Simulation summary

harmonic transition-state theory on RPBE//rev-vdW-DF2 gives the reaction Ti(CH3)F3* + H* → TiF3* + CH4* on Al-terminated γ-TiAl(110) (remark: a much lower path may exist) a log10 of the forward rate coefficient in s⁻¹ per surface site at 200 °C, for unit coverages of the reactants of 1.2, a log10 of the forward rate coefficient in s⁻¹ per surface site at 300 °C, for unit coverages of the reactants of 3.4 and a log10 of the forward rate coefficient in s⁻¹ per surface site at 400 °C, for unit coverages of the reactants of 4.9.
harmonic transition-state theory on RPBE//rev-vdW-DF2 gives the reaction Rh(EtCp)(CO)2* → Rh(CO)2* + (EtCp)* on Rh(111) (remark: it probably has a faster way to split; DFT didn't follow the whole path) a log10 kf(200 °C) in s⁻¹ of 4.6, a log10 kf(300 °C) in s⁻¹ of 6.0, a log10 kf(400 °C) in s⁻¹ of 7.0, a log10 of the reverse rate constant in s⁻¹ at 300 °C, per site at unit coverages of 5.8 and a log10 of the fraction of gas-phase collisions with the surface that lead to reaction at 300 °C of -1.3.
harmonic transition-state theory on optB88-vdW//rev-vdW-DF2 predicts that the elementary step TiHBr3(ads) + H(ads) → TiBr3(ads) + H2(ads) on the Al-terminated (110) surface of Al3Ti (remark: the same calculation in rev-vdW-DF2 missed its lab check on barriers; the saddle is only one stage's, and another may be higher; DFT didn't follow the whole path) has a log10 of the forward rate coefficient in s⁻¹ per surface site at 200 °C, for unit coverages of the reactants of 3.9, a log10 of the forward rate coefficient in s⁻¹ per surface site at 300 °C, for unit coverages of the reactants of 5.6 and a log10 of the forward rate coefficient in s⁻¹ per surface site at 400 °C, for unit coverages of the reactants of 6.8.
harmonic transition-state theory on r²SCAN+rVV10//rev-vdW-DF2 predicts that the decomposition of the SiH adsorbate to H and Si adatoms on ruthenium (10-11) (remark: the same calculation in rev-vdW-DF2 missed its lab check on barriers; the saddle is mainly another motion than the bond's breaking) has a log10 kf(200 °C) in s⁻¹ of 8.1, a log10 kf(300 °C) in s⁻¹ of 9.0, a log10 kf(400 °C) in s⁻¹ of 9.6 and a log10 of the reverse rate constant in s⁻¹ at 300 °C, per site at unit coverages of 5.3.
harmonic transition-state theory on rev-vdW-DF2 predicts that the bond scission of adsorbed CCHCH2CCCHCHC that gives CCHCHCCCH2CC* and H* on iridium (211) (remark: this method missed its lab check on barriers) has a log10 kf(200 °C) in s⁻¹ of 4.5, a log10 kf(300 °C) in s⁻¹ of 6.2, a log10 kf(400 °C) in s⁻¹ of 7.5 and a log10 of the reverse rate constant in s⁻¹ at 300 °C, per site at unit coverages of 5.1.
harmonic transition-state theory on RPBE//rev-vdW-DF2 predicts that the conversion of Al(CH3CH(CH2)CH3)F(ad) to AlF(ad) + CH3CH(CH2)CH3(ad) on the mixed Al/Ir termination of IrAl(110) has a log10 kf(200 °C) in s⁻¹ of 2.2, a log10 kf(300 °C) in s⁻¹ of 4.0, a log10 kf(400 °C) in s⁻¹ of 5.2 and a log10 of the reverse rate constant in s⁻¹ at 300 °C, per site at unit coverages of 4.2.
harmonic transition-state theory on optB88-vdW//rev-vdW-DF2 gives Al(acac)Cl2* → Al(acac)Cl* + Cl* on the Al/Ni-terminated NiAl(110) surface (acac: acetylacetonate) (remark: the same calculation in rev-vdW-DF2 missed its lab check on barriers) a log10 kf(200 °C) in s⁻¹ of 12.8, a log10 kf(300 °C) in s⁻¹ of 12.8, a log10 kf(400 °C) in s⁻¹ of 12.8, a log10 of the reverse rate constant in s⁻¹ at 300 °C, per site at unit coverages of 11.7 and a log10 of the fraction of gas-phase collisions with the surface that lead to reaction at 300 °C of 0.0.
harmonic transition-state theory on optB88-vdW//rev-vdW-DF2 predicts that the reaction SiH4* → SiH3* + H* on Si-terminated tetragonal MoSi2(112) precovered with 16.9 Si per nm² (1.24 nm² cell) (remark: the same calculation in rev-vdW-DF2 missed its lab check on clean surfaces' barriers; the surface itself rearranges; the layer rearranges into a lower form than its reference; the layer has a lower arrangement that the search missed; counts from the reactant's rearranged layer) has a log10 kf(200 °C) in s⁻¹ of 8.0, a log10 kf(300 °C) in s⁻¹ of 8.6, a log10 kf(400 °C) in s⁻¹ of 9.0 and a log10 of the reverse rate constant in s⁻¹ at 300 °C, per site at unit coverages of -1.7.
harmonic transition-state theory on RPBE//rev-vdW-DF2 predicts that the reaction CH2CO* + O* → CHCO* + OH* on the Co(0001) surface has a log10 of the forward rate coefficient in s⁻¹ per surface site at 200 °C, for unit coverages of the reactants of 3.7, a log10 of the forward rate coefficient in s⁻¹ per surface site at 300 °C, for unit coverages of the reactants of 5.3, a log10 of the forward rate coefficient in s⁻¹ per surface site at 400 °C, for unit coverages of the reactants of 6.6 and a log10 of the reverse rate constant in s⁻¹ at 300 °C, per site at unit coverages of 3.0.
harmonic transition-state theory on r²SCAN+rVV10//rev-vdW-DF2 gives the surface dissociation step CH3I* + * → CH3* + I* on Ni/Si-terminated NiSi(111) (remark: the same calculation in rev-vdW-DF2 missed its lab check on barriers) a log10 kf(200 °C) in s⁻¹ of 5.7, a log10 kf(300 °C) in s⁻¹ of 6.9, a log10 kf(400 °C) in s⁻¹ of 7.7, a log10 of the reverse rate constant in s⁻¹ at 300 °C, per site at unit coverages of -13.9 and a log10 of the fraction of gas-phase collisions with the surface that lead to reaction at 300 °C of -2.3.
harmonic transition-state theory on r²SCAN+rVV10//rev-vdW-DF2 predicts that the reaction SiCl(CH3)2* → SiClCH3* + CH3* on Ni(111) (remark: the same calculation in rev-vdW-DF2 missed its lab check on barriers) has a log10 kf(200 °C) in s⁻¹ of 7.2, a log10 kf(300 °C) in s⁻¹ of 8.1, a log10 kf(400 °C) in s⁻¹ of 8.7 and a log10 of the reverse rate constant in s⁻¹ at 300 °C, per site at unit coverages of 6.8.
harmonic transition-state theory on optB88-vdW//rev-vdW-DF2 gives the breakup of surface-bound SiF3 into surface-bound SiF2 and F fragments on (021)-oriented, Si-terminated C49 TiSi2 (crystal axes chosen so that a < c < b) (remark: the same calculation in rev-vdW-DF2 missed its lab check on barriers) a log10 kf(200 °C) in s⁻¹ of 4.2, a log10 kf(300 °C) in s⁻¹ of 5.6, a log10 kf(400 °C) in s⁻¹ of 6.6 and a log10 of the reverse rate constant in s⁻¹ at 300 °C, per site at unit coverages of 7.6.
harmonic transition-state theory on RPBE//rev-vdW-DF2 gives the reaction SiHCH3* → CH3* + SiH* on Si-terminated IrSi(011) (axes b < a < c) a log10 kf(200 °C) in s⁻¹ of 3.5, a log10 kf(300 °C) in s⁻¹ of 5.1, a log10 kf(400 °C) in s⁻¹ of 6.2 and a log10 of the reverse rate constant in s⁻¹ at 300 °C, per site at unit coverages of 3.9.
harmonic transition-state theory on optB88-vdW//rev-vdW-DF2 gives the reaction BBB* → B2* + B* on Ni-terminated δ-Ni2Si(100) (axes b < a < c) (remark: the same calculation in rev-vdW-DF2 missed its lab check on barriers; the saddle has no imaginary mode on a rigid slab; the surface itself rearranges) a log10 kf(200 °C) in s⁻¹ of 4.7, a log10 kf(300 °C) in s⁻¹ of 6.2, a log10 kf(400 °C) in s⁻¹ of 7.2 and a log10 of the reverse rate constant in s⁻¹ at 300 °C, per site at unit coverages of 10.9.
harmonic transition-state theory on r²SCAN+rVV10//rev-vdW-DF2 gives the dissociation of SiHN(CH3)2* into SiN(CH3)2* and H* on the Si-terminated TiSi(210) surface (lattice parameters b < c < a) (remark: the same calculation in rev-vdW-DF2 missed its lab check on barriers) a log10 kf(200 °C) in s⁻¹ of 7.3, a log10 kf(300 °C) in s⁻¹ of 8.3, a log10 kf(400 °C) in s⁻¹ of 9.1 and a log10 of the reverse rate constant in s⁻¹ at 300 °C, per site at unit coverages of 10.1.
harmonic transition-state theory on optB88-vdW//rev-vdW-DF2 predicts that the reaction Ta(CH3)* + H* → Ta* + CH4* on N-terminated ε-TaN(10-11) (remark: the same calculation in rev-vdW-DF2 missed its lab check on barriers; the saddle is only one stage's, and another may be higher; DFT didn't follow the whole path) has a log10 of the forward rate coefficient in s⁻¹ per surface site at 200 °C, for unit coverages of the reactants of -4.2, a log10 of the forward rate coefficient in s⁻¹ per surface site at 300 °C, for unit coverages of the reactants of -1.1, a log10 of the forward rate coefficient in s⁻¹ per surface site at 400 °C, for unit coverages of the reactants of 1.2 and a log10 of the reverse rate constant in s⁻¹ at 300 °C, per site at unit coverages of 11.2.